First-principles data

Within r2SCAN with spin–orbit coupling, tetragonal LuCu2ScO2Se2 (P4mm, #99) is found to have a r2SCAN gap with SOC of 1.41 eV. Within r2SCAN meta-GGA, NaMgRuCl6 (P-31c) is found to have an EFG tensor eigenvalue Vzz for Na of -0.30 ×10²¹ V/m², an EFG asymmetry (Na) of 0.01, an absolute value of the nuclear quadrupole coupling constant of sodium of 0.747 MHz, a highest pure quadrupole resonance frequency of sodium of 0.374 MHz, an EFG tensor eigenvalue Vzz for Mg of 0.31 ×10²¹ V/m² and an EFG asymmetry (Mg) of 0.00. monoclinic Sr5Al (C2/m, #12) was studied in r2SCAN meta-GGA, where its net magnetization equals 0.00 μB/atom. Within r2SCAN meta-GGA, rhombohedral ScZr2NbZn8 (R3m, #160) is found to have a modulus of rigidity (G) of 69.4 GPa, an elastic modulus of 173 GPa, a Poisson's ratio (μ) of 0.25, a ρ_calc of 7.25 g/cm³, an inverse volume compressibility of 115 GPa and a universal anisotropy index (5G_V/GR + KV/KR − 6) of 0.00. Within r2SCAN meta-GGA, MnAuSe2 (R-3m) is found to have an average Mn Bader charge of 1.19 e, an average Au Bader charge of 0.05 e and an average Se Bader charge of -0.62 e. monoclinic AgCu4(AsO4)3 (C2/c, #15) was studied in r2SCAN+U, where its heat of formation equals -1.13 eV per atom. triclinic Mn3Nb(PO4)4 (P1, #1) was studied in r2SCAN+U, where its calculated energy band gap equals 0.56 eV. Within r2SCAN meta-GGA, orthorhombic Mg4In3 (Immm, #71) is found to have a bare Drude plasma energy of 8.23 eV, a minimum Drude plasma frequency over polarization directions of 7.58 eV, a ħω of the lowest plasmon of 11.68 eV, a plasmonic quality factor −ε1/ε2 at 633 nm of 1.3, a solar absorptance αs (opaque) of 16 % and a luminous transmittance of a 10 nm thick film of 14 %. trigonal CsAu3Se2 (P-3m1, #164) was studied in r2SCAN+rVV10, where its first-order pressure coefficient of the electronic gap equals -181 meV/GPa, its calculated V(dE_g/dV) equals 3.31 eV, its calculated slope of the minimum direct gap vs. ln(V/V0) equals 4.37 eV and its inverse volume compressibility equals 18.3 GPa. Sr2PdGa3 (Pmm2) was studied in r2SCAN meta-GGA, where its stiffness coefficient c11 equals 51.8 GPa, its stiffness coefficient c12 equals 27.0 GPa, its stiffness coefficient c13 equals 43.7 GPa, its stiffness coefficient c22 equals 107 GPa, its stiffness coefficient c23 equals 42.7 GPa and its stiffness coefficient c33 equals 93.8 GPa. Within r2SCAN+rVV10, trigonal CsHgGa2I8 (P-3, #147) is found to have an effective mass of electrons in the (001) plane of 0.76 m0 and an electron effective mass me* along the c direction of 0.33 m0. Au3P (Pmmn) was studied in r2SCAN meta-GGA, where its C_abs/V of a small sphere in water (400–700 nm) equals 17 μm²/μm³ and its C_abs/V of a small sphere in water (700–1350 nm) equals 4.6 μm²/μm³. Within HSE06 hybrid DFT, rhombohedral Li4CaAs2 (R-3m, #166) is found to have a calculated energy band gap of 1.55 eV. Within r2SCAN meta-GGA, tetragonal BaRhPdSb2 (P4/nmm, #129) is found to have a mean atomic volume of 23.8 Å³ per atom. Within r2SCAN+U, CaIrO3-type NaNiF3 is found to have a me* (DOS) of 16 m0, a Nc at room temperature of 1.7e+21 per cm³, a separation between the lowest conduction band and the next one of the same spin of 0.07 eV, a mh of 7.6 m0, a m*_DOS,h of 14 m0 and a Nv at room temperature of 1.3e+21 per cm³. Within r2SCAN meta-GGA, orthorhombic MgAu4 (Imma, #74) is found to have an absorptive part of the interband relative permittivity at 0.5 eV of 87, an absorptive part of the interband relative permittivity at 0.75 eV of 54, an absorptive part of the interband relative permittivity at 1 eV of 39, an absorptive part of the interband relative permittivity at 1.25 eV of 23, an absorptive part of the interband relative permittivity at 1.5 eV of 13 and an absorptive part of the interband relative permittivity at 2 eV of 6.4.